Calculated properties

Compound	Space group	System	Theory	Remark	Result
β-Si3N4	P63/m	Ir on Si's site, charge -1, spin 1, about Cs symmetry, nucleus: Si with 4 N at 1.66 to 1.73 Å, 3.17 Å from the atom with the most spin	DD-PBE0 on HSE06 geometries	the ground state is unsure; the isotropic part lacks core polarization	isotropic hyperfine constant a(²⁹Si) -1.93 MHz; ²⁹Si anisotropic HFCC A$_{aniso}$ (A∥ = A$_{iso}$ + 2A_aniso) 0.61 MHz
solid Mg(C6H8B)2 (C6H8B has SMILES CB1C=C[CH-]C=C1)	-	2 formula units per primitive cell of the P21/c molecular crystal	rev-vdW-DF2	this method missed its lab check on differences between like compounds	vibrational zero-point energy of the vapour relative to the solid -4.4 kJ/mol
am-InGaZnO$_{4}$ with a surface OH concentration of 6.9 per nm²	-	N atom (in C4H12N2Zr; bonded to 2 C and Zr, and to Ga of the surface) of the adsorbed product of the step O-H* + O-Zr(NMe2)3* → (O)2Zr(NMe2)2* + HNMe2 (earlier: Zr(NMe2)4 binds at O-H and loses NMe2 as HNMe2), adsorption density 0.86 nm⁻²	HSE06 ΔSCF on r²SCAN+rVV10 geometries	not checked against measurements; one small patch, and a learned potential made the glass; the surface is metastable, as it has a lower form; the product may have lower forms	N 1s binding energy shift with respect to N bound to 2 C and one Zr in gas-phase TDMAZr 0.39 eV
HF$_{2}$⁻-induced splitting of GaCl$_{2}$(H$_{2}$O)-NHGa(OH)$_{2}$(H$_{2}$O) (GaN model cluster) at its Ga–N bond under aqueous conditions	-	extra explicit waters: 3, etchant: 1 M, path: new group binds to the metal first	ωB97M-V/SMD//B3LYP-D4	this method missed its lab check; the metal has fewer neighbors than in many solids, so may react far more easily than its film; the metal may hold too few waters; ωB97M-V's barriers on metals are below measured ones; forms with a further bridge, which can be much lower, were left out	maximum Gibbs energy rise from the reactants or any minimum to a later transition state at 25 °C 51.4 kJ/mol; base-10 logarithm of the per-bond Eyring rate in s⁻¹ at 25 °C and an etchant concentration of 1 mol L⁻¹ 3.8
interstitial hydrogen in amorphous tin zinc oxide (Sn:Zn = 1:1)	-	simulation cell of 155 atoms, sample ID 5	DFT-r2SCAN	a learned potential made the glass; the activation energy is too high, to judge by measurements on In-Ga-Zn oxides	minimax barrier for long-range diffusion starting at the lowest-energy site, charge state +1 1.15 eV
cubic AlOs	Pm$\bar{3}$m	diffusion of interstitial P, P adjacent to 3 Al and 6 Os at the highest saddle of the three-dimensional diffusion path, with host Al shifted out of lattice positions	DFT-r2SCAN	-	lower vibrational energy ħω of P perpendicular to the migration path (host atoms fixed) 59 meV; higher P vibrational frequency ħω normal to the jump path in a rigid host lattice 70 meV
H$_{2}$* → 2 H* on Al/Ni-terminated NiAl(110) with 14.9 H atoms per nm² preadsorbed	-	supercell area of 0.94 nm²	r²SCAN+rVV10//rev-vdW-DF2	the same calculation in rev-vdW-DF2 missed its lab check on clean surfaces' barriers; the layer rearranges into a higher form than its reference, and a lower one may exist; DFT didn't follow the whole path	E$_{a}$,rev (from separately adsorbed products) 0.71 eV
bare, distorted (100) surface of cubic TaN	-	O atom (bonded to C and Si, and to Ta of the surface) of intact adsorbed SiMe3(OMe), adsorption density 0.65 nm⁻²	r²SCAN ΔSCF on r²SCAN+rVV10 geometries	its lab check passed, but had no case like this; the thin slab distorts; the surface is metastable, as it has a lower form; the slab is probably too thin, so it may be 0.4 eV off; at best metastable, as a reacted form is lower; the hole is probably overscreened in this small cell	O 1s core-level binding energy relative to E$_{F}$ (calibrated against one experimental peak) 534.20 eV
a-Ga-Zn-O (cation ratio Ga:Zn = 1:1)	-	Ga atom (bonded to 4 O; 3.89 Å from the defect) at an O vacancy (charge +2; the missing O was bonded to 2 Ga and 1 Zn; nearest metals Ga at 1.8 Å, Zn at 2.5 Å, Ga at 2.6 Å, Ga at 2.7 Å and Ga at 3.4 Å)	HSE06 on r²SCAN geometries	such values missed their lab check; a learned potential made the glass; includes a lasting rearrangement of the glass	⁷¹Ga quadrupole coupling constant (C_Q) -20.3 MHz
Si	-	substitutional Au atom neighboring Mn in an interstitial position, global-minimum configuration found for each charge state	DFT-HSE06	-	(+1/0) charge transition level above the VBM at -1.5% hydrostatic volume change 0.476 eV; (+1/0) charge transition level above the VBM at +1.5% hydrostatic volume change 0.474 eV; E$_{v}$-referenced +1/0 charge-state transition energy at -2% biaxial strain in the (001) plane, most favourable orientation 0.374 eV; E$_{v}$-referenced +1/0 charge-state transition energy at +2% biaxial strain in the (001) plane, most favourable orientation 0.234 eV; thermodynamic transition level (+1/0) relative to the valence band maximum, uniaxial stress along [110] giving -1% strain, energetically preferred orientation 0.371 eV; thermodynamic transition level (+1/0) relative to the valence band maximum, uniaxial stress along [110] giving +1% strain, energetically preferred orientation 0.448 eV
hexafluoroacetylacetone (enol) adsorbed on bare monoclinic HfO2(001)	-	not dissociated, surface concentration 0.95E14 cm-2	rev-vdW-DF2//r²SCAN+rVV10	not checked against measurements; the surface is metastable, as it has a lower form; at best metastable, as a reacted form is lower in r2SCAN+rVV10; a bond of the surface opens	adsorption energy, defined as E(adsorbate/surface) − E(surface) − E(free adsorbate) -2.76 eV
protonolysis of Si(CH$_{3}$)$_{2}$(N(CH$_{3}$)$_{2}$)(OCH$_{3}$) by CH$_{3}$OH in the gas phase, yielding Si(CH$_{3}$)(N(CH$_{3}$)$_{2}$)(OCH$_{3}$)$_{2}$ and CH$_{4}$	-	-	transition-state theory with Eckart tunneling on ωB97M-V//ωB97X-D3(BJ)	this method missed its lab check on rates	log10(k$_{∞}$/cm³ molecule⁻¹ s⁻¹) at 100 °C -39.0; log10(k$_{∞}$/cm³ molecule⁻¹ s⁻¹) at 200 °C -34.1; log10(k$_{∞}$/cm³ molecule⁻¹ s⁻¹) at 300 °C -30.9; log10(k$_{∞}$/cm³ molecule⁻¹ s⁻¹) at 400 °C -28.6